Calculations on a single N2 molecule on freestanding monolayer h-BN with a pore formed by removing one N atom and its three neighbors and replacing the 6 edge atoms with O (in the physisorbed state) with r2SCAN+rVV10 yield a computed zone-center energy gap in a periodic sheet of 68 atoms of 5.10 eV.

With rev-vdW-DF2//r2SCAN+rVV10, we obtain for the reaction Ru(tmm)(CO)2* + H2 → Ru(tmm)(CO)2(H2) (which leaves the surface) on AlN(0001), with NH2 on three in four of the top Al atoms and NH3 on the rest, carrying the product of Ru(tmm)(CO)3 → Ru(tmm)(CO)2* + CO (simulation cell cross-section 1.00 nm²) (remark: not checked against measurements; the polar slab has an unscreened field; the precursor's own reaction is doubtful) an activation energy from the adsorbed state of 0.77 eV, a transition-state level, with the zero of energy at the separated reactants of 0.69 eV, a reaction energy with the products still adsorbed, referenced to the separated reactants of -0.04 eV, an energy of the separated products relative to the separated reactants of 0.40 eV and a ΔE_des (gaseous product) of 0.43 eV.

Calculations on a N substitutional next to an Au substitutional in Si (charge -1, spin 1/2, about Cs symmetry, nucleus: Si with 4 Si at 2.35 to 2.37 Å, 3.78 Å from the atom with the most spin, mean of 2 alike) with PBEsol on HSE06 geometries yield a Voronoi spin population of the atom of 0.042 electrons.

With r2SCAN + T-matrix and Boltzmann transport, we obtain for a vanadium substitutional in C [Fd-3m] (defect charge +1, V in a relaxed off-site position, scattering by free carriers excluded, 1e20 defects per cm³) (remark: this method missed its lab check on dopants that give free carriers) a κL at 200 K of 1080 W m⁻¹ K⁻¹, a κL at 400 K of 453 W m⁻¹ K⁻¹ and a κL at 600 K of 379 W m⁻¹ K⁻¹.

Calculations on a vacancy of O at the head-to-tail 90° domain wall on (011) in polar orthorhombic (Pca21) HfO2 (a twin that exchanges b and c, by the operation (a,c,b), charge +2, defect at (0.25, 0.75, 0.75) of the non-polar parent's cell, 3-fold O site, one defect per 74 Å² of wall) with LDA on r2SCAN+rVV10 geometries (remark: not checked against measurements; the periodic cell distorts the wall's potential step; a lower state, in which the wall leaves or distant rows reverse, isn't counted; the wall slides freely from some places; uncorrected for its images' field, which can attract the wall) yield a defect–domain-wall binding energy (positive = attractive) of 0.869 eV.

With rev-vdW-DF2//r2SCAN+rVV10, we obtain for the reaction Ga* + 3 F* + 2 HCl(g) → Ga vacancy + GaFCl2(g) + 2 HF(g) at a top Ga atom (originally bonded to 5 F) on GaF3 (amorphous) (1.39 nm^2 surface supercell) (remark: r2SCAN+rVV10 missed its lab check on which materials etch; one site of one small amorphous model) an overall energy of reaction per atom etched of 1.69 eV.

Calculations on an O atom (bonded to 1 In, 1 Ga and 2 Zn; 3.53 Å from the defect) at an O vacancy (charge +2; the missing O was bonded to 2 In and 1 Zn; nearest metals Zn at 2.1 Å, In at 2.2 Å, In at 2.3 Å, In at 3.3 Å and Zn at 3.5 Å) in amorphous oxide with a metal composition of In:Ga:Zn = 2:1:3 with HSE06 on r2SCAN geometries (remark: such values missed their lab check; a learned potential made the glass) yield an electric quadrupole coupling constant C_Q of the O-17 nucleus of -1.31 MHz.

With r2SCAN meta-GGA, we obtain for an O atom (bonded to 1 In and 2 Ga; 3.60 Å from the defect) at an O vacancy holding two H (charge 0; as two H on metals; the missing O was bonded to 1 In, 1 Ga and 1 Zn; nearest metals Zn at 2.1 Å, In at 2.1 Å, Zn at 2.7 Å, Ga at 3.0 Å and Ga at 3.1 Å) in amorphous InGaZnO4 generated with a cooling rate of 3 K/ps (remark: not checked against measurements; a learned potential made the glass; with the core hole its sign may differ) an initial-state contribution to the O 1s binding energy shift from the average over O atoms in the defect-free film of 0.17 eV and an initial-state chemical shift of the O 1s XPS binding energy from the same atom's defect-free value of -0.21 eV.

Calculations on the aqueous oxidation of the Si-Si bond of SiF-Si at a corner of a ten-atom cage cut from silicon and capped with H, as on a (111) face (a cluster model of silicon) by HO2⁻ (with 3 extra water molecules treated explicitly, 1 mol L⁻¹ etchant, oxidation via a multistep mechanism) with ωB97M-V/C-PCM//B3LYP-D4 (remark: this method missed its lab check) yield a Gibbs free energy barrier at 25 °C (largest rise from the reactants or any preceding minimum, including off-path minima) of 67.6 kJ/mol and a decadic logarithm of the Eyring–Polanyi rate per bond in s⁻¹ at 25 °C with etchant at 1 mol dm⁻³ of 1.0.

With r2SCAN meta-GGA, we obtain for an O atom (neighbours Ga at 1.88 Å (which has 4 O), Ga at 1.93 Å (4 O), In at 2.11 Å (6 O), In at 2.51 Å (6 O); 2.37 Å from the defect) at an O vacancy holding one H (charge -1; as H on metal; the missing O was bonded to 1 In and 2 Ga; nearest metals In at 1.6 Å, Ga at 1.7 Å, Ga at 2.0 Å, Zn at 3.4 Å and In at 3.8 Å) in amorphous oxide with a metal composition of In:Ga:Zn = 1:2:1 (remark: such values missed their lab check; a learned potential made the glass; metals trap two of the electrons, and in HSE06 such forms are almost never as stable as charge +1) an electric quadrupole coupling constant C_Q of the O-17 nucleus of 3.29 MHz and an asymmetry ηQ of the quadrupole coupling tensor of 0.32.

With ωB97M-V//ωB97X-D3(BJ), we obtain for the gas-phase dissociative electron attachment e⁻ + TiCp2Me → TiCp2 + CH3⁻ (remark: not checked against measurements) a reaction threshold energy from thermochemistry at 0 K of 2.03 eV.

With r2SCAN+rVV10, we obtain for a Pca2_1 Hf0.5Zr0.5O2(001) ferroelectric capacitor with Si-terminated MoSi2(001) electrodes under short-circuit boundary conditions (8 cation planes thick, ordered alloy, tetragonal MoSi2 strained to fit the film, abrupt single-domain model, polarization counted from cubic fluorite, polarized from bottom to top, with one O vacancy in the outermost layer at the bottom interface, one per 53 Å², neutral cell) (remark: not checked against measurements) a relaxed vacancy–Zr nearest-neighbor distance of 2.23 Å, a relaxed vacancy–Si nearest-neighbor distance of 2.09 Å, a relaxed vacancy–O nearest-neighbor distance of 2.48 Å and a relaxed vacancy–Mo nearest-neighbor distance of 2.28 Å.